Simulation summary

HSE12 run on ZrCu2Ni2Ga (space group Imm2, orthorhombic), ε_biax = +0.5% in the (001) plane finished: D(E) averaged from about 0.2 eV below to about 0.2 eV above E_F = 0.448 states/eV per atom, energy relative to the unstrained structure = 0.496 meV/atom, half-trace of the in-plane stress tensor (compression negative) = 1.024 GPa
DFT-PBEsol run on Cu2HgGeSe2Te2 (space group Fmm2, orthorhombic), ε_biax = -0.8% in the (010) plane finished: D(E) averaged from about 0.2 eV below to about 0.2 eV above E_F = 0.087 states/eV per atom, energy relative to the unstrained structure = 0.996 meV/atom, half-trace of the in-plane stress tensor (compression negative) = -0.812 GPa
HSEsol run on CrB-type ScSi (space group Cmcm, orthorhombic), at 7.5 GPa finished: D(E) averaged from about 0.2 eV below to about 0.2 eV above E_F = 0.377 states/eV per atom, Fermi-surface average of v_F = 5.956 10⁵ m/s
SOGGA run on TiPdRhGa (space group I-4m2, tetragonal) finished: D(E) averaged from about 0.2 eV below to about 0.2 eV above E_F = 0.490 states/eV per atom, Fermi-surface average of v_F = 2.261 10⁵ m/s
DFT-HSE06 run on NbTaSi2C4 (space group P3m1, trigonal) finished: D(E) averaged from about 0.2 eV below to about 0.2 eV above E_F = 0.269 states/eV per atom
DFT-HSE06 run on Rh2CuGe (space group Fm-3m) finished: D(E) averaged from about 0.2 eV below to about 0.2 eV above E_F = 0.257 states/eV per atom, Fermi-surface average of v_F = 8.203 10⁵ m/s
LAK run on AlVW (space group P3m1, trigonal) finished: D(E) averaged from about 0.2 eV below to about 0.2 eV above E_F = 0.308 states/eV per atom, Fermi-surface average of v_F = 4.599 10⁵ m/s
WC run on Ag2Pt3Zn (space group P4/mmm, tetragonal) finished: D(E) averaged from about 0.2 eV below to about 0.2 eV above E_F = 0.438 states/eV per atom
DFT-r2SCAN run on MgHf2Sn (space group P4/mmm) finished: D(E) averaged from about 0.2 eV below to about 0.2 eV above E_F = 0.674 states/eV per atom, Fermi-surface average of v_F = 4.983 10⁵ m/s, Hill-averaged shear modulus G_H = 55.61 GPa, E_Hill = 140.4 GPa, single-crystal elastic constant C11 = 145.8 GPa, single-crystal elastic constant C12 = 81.78 GPa
DFT-r2SCAN run on TiTa2 (space group I4/mmm, tetragonal) finished: D(E) averaged from about 0.2 eV below to about 0.2 eV above E_F = 1.770 states/eV per atom, Fermi-surface average of v_F = 3.356 10⁵ m/s, isotropically averaged Drude plasma energy = 6.290 eV, bare in-plane plasma frequency ω_p,ab = 6.705 eV, Drude plasma frequency for light polarized along c = 5.364 eV, ρ × λ (directional average) = 4.914 10⁻¹⁶ Ω m²
DFT-r2SCAN run on Fe5In (space group P-3m1) finished: D(E) averaged from about 0.2 eV below to about 0.2 eV above E_F = 0.389 states/eV per atom, electron spin polarization in an energy window around E_F = -18.09 %, largest on-site spin moment = 2.900 μB
AM05 run on MgAl5 (space group P-62m, hexagonal) (remark: doubtful) finished: D(E) averaged from about 0.2 eV below to about 0.2 eV above E_F = 0.420 states/eV per atom
DFT-HSE06 run on TaNb4Mo (space group Cmmm, orthorhombic), under uniaxial strain of +2% in the [100] direction finished: D(E) averaged from about 0.2 eV below to about 0.2 eV above E_F = 0.941 states/eV per atom, energy relative to the unstrained structure = 4.974 meV/atom, axial stress under uniaxial loading (tensile positive) = 4.470 GPa
N12 run on TaAu (space group P4/nmm, tetragonal) finished: D(E) averaged from about 0.2 eV below to about 0.2 eV above E_F = 1.019 states/eV per atom, Fermi-surface average of v_F = 3.145 10⁵ m/s
DFT-PBEsol run on Y3Si2 (space group P4/mbm, tetragonal), using the Sc3Si2 cell parameters finished: D(E) averaged from about 0.2 eV below to about 0.2 eV above E_F = 0.829 states/eV per atom
DFT-PBEsol run on Ti2Co2Cu (space group Immm, orthorhombic), using the Ti2Co2Al cell parameters finished: D(E) averaged from about 0.2 eV below to about 0.2 eV above E_F = 1.091 states/eV per atom
DFT (LDA) run on FeRhNi (space group I4mm, tetragonal) finished: D(E) averaged from about 0.2 eV below to about 0.2 eV above E_F = 1.400 states/eV per atom, Fermi-surface average of v_F = 2.886 10⁵ m/s, electron spin polarization in an energy window around E_F = 12.16 %, largest on-site spin moment = 2.431 μB
OFR2 run on CaAuAl (space group P4/nmm, tetragonal) finished: D(E) averaged from about 0.2 eV below to about 0.2 eV above E_F = 0.498 states/eV per atom
HSE12s run on TiZr2V (space group F-43m, cubic), using the TiNb2V cell parameters finished: D(E) averaged from about 0.2 eV below to about 0.2 eV above E_F = 1.346 states/eV per atom, Fermi-surface average of v_F = 3.519 10⁵ m/s
rVV10 run on Zr3SeTe5 (space group P3m1, trigonal), ε_biax = -1.6% in the (0001) plane finished: D(E) averaged from about 0.2 eV below to about 0.2 eV above E_F = 0.317 states/eV per atom, energy relative to the unstrained structure = 4.020 meV/atom, half-trace of the in-plane stress tensor (compression negative) = -1.195 GPa
AM05 run on YHfNi4Ga2 (space group P-6m2) finished: D(E) averaged from about 0.2 eV below to about 0.2 eV above E_F = 0.650 states/eV per atom
DFT-PBEsol run on VMnAl (space group I4mm, tetragonal) finished: D(E) averaged from about 0.2 eV below to about 0.2 eV above E_F = 0.920 states/eV per atom, Fermi-surface average of v_F = 2.292 10⁵ m/s, Hill-averaged shear modulus G_H = 98.41 GPa, E_Hill = 251.8 GPa, single-crystal elastic constant C11 = 340.4 GPa, single-crystal elastic constant C12 = 123.9 GPa
rVV10 run on Pd2AgAs (space group Fm-3m), on the lattice of Pd2AgSb finished: D(E) averaged from about 0.2 eV below to about 0.2 eV above E_F = 0.526 states/eV per atom, Fermi-surface average of v_F = 5.282 10⁵ m/s
DFT (LDA) run on HfTaNbCu (space group F-43m, cubic), using the HfTaNbIr cell parameters finished: D(E) averaged from about 0.2 eV below to about 0.2 eV above E_F = 0.789 states/eV per atom, Fermi-surface average of v_F = 3.866 10⁵ m/s